| formula | symmetry | system | theory | result |
|---|---|---|---|---|
| TaWTiRu | #216 | on the lattice of TaWMoRu | DFT-PBEsol | mean distance to the nearest neighbour 2.716 Å; mean distance from the Ti site to its 8 nearest neighbours 2.716 Å |
| CaAl2Si2-type BaCd2As2 | P-3m1 | on the lattice of BaMg2As2 | DFT-PBEsol | mean distance to the nearest neighbour 2.822 Å; mean distance from the Cd site to its 4 nearest neighbours 2.738 Å |
| AlB2-type scandium diboride | - | +1.5% shear strain between [11-20] and [0001] | DFT-PBEsol | mean distance to the nearest neighbour 2.034 Å; shortest distance from B to its first shell of neighbours 1.805 Å; longest distance from B to its first shell of neighbours 1.805 Å |
| B2 cobalt aluminide | - | -1.5% biaxial strain in the (001) plane, other dimensions held | DFT-PBEsol | mean distance to the nearest neighbour 2.420 Å; shortest distance from Co to its first shell of neighbours 2.420 Å; longest distance from Co to its first shell of neighbours 2.420 Å |
| cubic zinc selenide | - | -2.4% uniaxial strain along [001], other dimensions held | DFT-PBEsol | mean distance to the nearest neighbour 2.418 Å; shortest distance from Zn to its first shell of neighbours 2.418 Å; longest distance from Zn to its first shell of neighbours 2.418 Å |
| zinc-blende AlP | F-43m | +2% uniaxial strain along [111], other dimensions held | DFT-PBEsol | mean distance to the nearest neighbour 2.380 Å; shortest distance from Al to its first shell of neighbours 2.380 Å; longest distance from Al to its first shell of neighbours 2.397 Å |
| ScInAlN₃ | #156 | +3% uniaxial strain along [0001], other dimensions held | DFT-PBEsol | mean distance to the nearest neighbour 2.189 Å; shortest distance from In to its first shell of neighbours 2.295 Å; longest distance from In to its first shell of neighbours 2.332 Å |
| ordered InP₀.₇₅As₀.₂₅ | #215 | on the lattice of In4P3Sb | DFT-PBEsol | mean distance to the nearest neighbour 2.609 Å; mean distance from the As site to its 4 nearest neighbours 2.657 Å |